First-principles data

crystal  space group  theory  remark  E_form [eV atom⁻¹]
Pt4Ag2InGa  P4/mmm  PET-MAD-S 1.6 (machine-learned potential)  -  -0.37
Cu2CdSiS3Te  Cm  HSE  -  -0.53
HfPdHg2  P4/mmm, no. 123  RPA@r2SCAN  -  -0.10
Al5N3As2  R3m, no. 160  GGA-PBEsol  -  -0.73
In5GaAlAs7  R3m, no. 160  PET-MAD-S 1.6 (machine-learned potential)  -  -0.13
Au2LiSb  P4/mmm, no. 123  r²SCAN  -  -0.24
NaBe4P3  R-3m, no. 166  SevenNet-l3i5 (machine-learned potential)  -  -0.37
Cu3AsSeS3  Ama2, no. 40  MACE-MPA-0 (machine-learned potential)  -  -0.19
GeHf4C4Sn  I-4, no. 82  GGA-PBEsol  -  0.10
MnFe4Co2Pd  I4/mmm, no. 139  rVV10  -  0.10
chalcopyrite silver aluminum telluride  -  optPBE-vdW  -  -0.37
KMn2F7  Cmmm, no. 65  TM  doubtful: it includes the strain energy of another functional's geometry  -2.58
SrAg2GeS3Se  P2, no. 3  PBEsol+D3  doubtful: it includes the strain energy of another functional's geometry  -0.86
Zr5TeS3  Cm  r²SCAN  -  -1.33
Co2TaAl  P4/mmm, no. 123  RPA@r2SCAN  -  -0.30
FeGa6Ge2  P-62m, no. 189  MACE-MPA-0 (machine-learned potential)  -  0.00
DyGaH4F2  I4/mmm, no. 139  SevenNet-0 (machine-learned potential)  -  -1.10
Cu5SnGe  P4/mmm  TM  doubtful: it includes the strain energy of another functional's geometry  0.02
WMoIr2Co4  Amm2  AM05  doubtful: it includes the strain energy of another functional's geometry  -0.17
La4In5S13  Pbam, no. 55  r²SCAN  -  -1.57
HfZrSe2Te2  Cm, no. 8  r2SCAN+D3(BJ)  -  -1.29
CsSnSb  P63mc, no. 186  GGA-PBEsol  -  -0.35
InGa2Te4  Pm, no. 6  DFT-LDA  doubtful: it includes the strain energy of another functional's geometry  -0.22
Pb2SnCdTe4  R-3m, no. 166  SevenNet-0 (machine-learned potential)  -  -0.38
Lu6PtIn2  P-62m  GGA-PBEsol  -  -0.52
Sc2Rh4GaAl  P4/mmm, no. 123  GGA-PBEsol  -  -1.04
Al3B3Sb4As2  P3m1, no. 156  HSE  doubtful: it includes the strain energy of another functional's geometry  0.14
AgH2OCl  Pmma, no. 51  TM  doubtful: it relaxed to a cell whose proportions differ from the given one's by over 8%  -0.71
Sn4SSe6Te  P3m1, no. 156  r2SCAN+SOC  doubtful: it includes the strain energy of another functional's geometry  -0.37
MgAg2SnTe4  Ama2, no. 40  HSE  -  -0.43
Re2GaC  P-6m2, no. 187  r2SCAN-L  doubtful: it includes the strain energy of another functional's geometry  0.17
Sc2Rh4ZnIn  R-3m, no. 166  GGA-PBEsol  -  -0.79